First-principles data

We ran PET-OMat-S (machine-learned potential) on tetragonal Ir2WTi3 (space group P4/mmm) (remark: without LO-TO splitting) and found that its top optical phonon is 309 cm⁻¹.
We ran DFT-PBEsol on CoNi3Cu2 (space group P-3m1) (remark: without LO-TO splitting) and found that its top optical phonon is 291 cm⁻¹.